Computed values

Formula  System  Method  Remark  Result
Mo(110), with half a layer of O in threefold hollows (2×1)  N atom (in C8H21N2Si; bonded to H, C and Si) of reacted SiH2(NHtBu)2 (split into C8H21N2Si (on O) and H (on Mo)), coverage 0.55 per nm²  r2SCAN on r2SCAN+rVV10 geometries  other products may be lower  net Bader charge of the nitrogen atom in the ground state -1.62 e; Q$_{Bader}$ of N (final state, incl. core-hole charge) -1.38 e; change in adsorbate Bader electron population from the ground state to the core-hole state (overestimates electron transfer) 0.25
Zr in place of one Si atom 1.9 Å below the Si-terminated TaSi2(10-12) surface  Zr relaxes off the site  r2SCAN+rVV10 on rescaled rev-vdW-DF2 geometries  the same calculation in rev-vdW-DF2 missed its lab check on pure metals; a host atom moved far off its site  formation energy of substitutional Zr on the Si site (referenced to the elemental solids) 1.97 eV; solute segregation energy (zero at the corresponding site 4.2 Å deep, negative where this site is more stable) 0.11 eV